Computed values

hydroxylated monoclinic HfO2(-111), with 2.3 terminal OH and 2.3 bridging OH per nm², band of the bend of OH bonded to two Hf (the 4th highest in wavenumber of 4 such; one mode per cell) at the reacting site after the step O-H* + RuCp2 → O-Ru(C5H5)* + CpH, 1.3 nm² cell
functional: PBEsol
remark: not checked against measurements; the product may have lower forms; rough, from few k-points
total in-plane IR intensity per cell (both components added): 72 km/mol

P_Si–H complex near the Si(001)/Al2O3 interface, 3.2 Å beneath the top (001) surface of Si in contact with Al2O3, interface 1
functional: HSE06
remark: one site in one model; the passivant doesn't stay bonded at the defect
net magnetic moment (spin only) in charge state 0: 0.00 Bohr magnetons

the reaction Al(acac)I2* → Al(acac)I* + I* on Al-terminated NiAl(100), acac: acetylacetonate
functional: RPBE//rev-vdW-DF2
remark: the barrier may be too low, as DFT didn't follow the whole path
activation energy from the adsorbed reactant: 0.47 eV
apparent activation barrier, referenced to the gas-phase reactant: -1.25 eV

rutile (TiO2), Rh_Ti center, net moment 2 μB in the +1 state and 1 μB in the 0 state, metastable atomic configuration in the +1 and 0 states
functional: HSE06
remark: depends on the cell's size; such barriers missed their lab check, and real ones can be far lower
height of the crossing point above the initial-state minimum in the configuration coordinate diagram, electron capture at q = +1: 1.21 eV
activation barrier for capture of an electron at charge +1, Marcus model: 1.27 eV

hydroxylated (101) face of α-cristobalite SiO2 with 4.9 OH nm⁻² present as single silanols, band of the bend of OH bonded to La and Si (the highest in wavenumber of 3 such; one mode per cell) at the reacting site before the step La-O-H* + Hf(NMe2)4 → La-O-Hf(NMe2)3* + HNMe2 (earlier: LaCp3 binds at O-H and loses Cp as CpH, then H2O replaces the grafted group's Cp with OH, releasing CpH (twice)), lateral cell size 1.6 nm²
functional: r2SCAN+rVV10
remark: such values missed their lab check in r2SCAN+rVV10; other bonds also changed, which the equation doesn't show
harmonic vibrational frequency: 1143 cm⁻¹
harmonic band position after H → D exchange: 840 cm⁻¹

decomposition of N2H4* to NH2NH* + H* over Ru(10-15) in the presence of coadsorbed cyclopentadienyl (Cp) at 1.8 nm⁻², simulation cell of 1.69 nm² in the surface plane
functional: r2SCAN+rVV10//rev-vdW-DF2
remark: not checked against measurements
reaction energy for separately adsorbed reactants and products: -0.66 eV

α-Al2O3 in R-3c, Ga on Al's site next to interstitial H, charge 0, spin 1/2, about C3 symmetry, nucleus: Ga with 1 H at 1.86 Å and 6 O at 1.93 to 2.05 Å, part of the defect, 1.86 Å from the atom with the most spin
functional: DD-PBE0 on HSE06 geometries
remark: this charge is never the stable one; the isotropic part lacks core polarization
isotropic hf interaction constant a of ⁶⁹Ga: -123 MHz
b(⁶⁹Ga) (axial hf term, A∥ = a + 2b): 12.7 MHz

amorphous oxide of In and Zn in the atomic ratio 2:1, Zn atom (bonded to 4 O at 1.89 to 2.04 Å), pristine structure from quench run 5
functional: r2SCAN with semicore states
remark: such values missed their lab check; a learned potential made the glass
⁶⁷Zn quadrupolar coupling constant C_Q: 45.3 MHz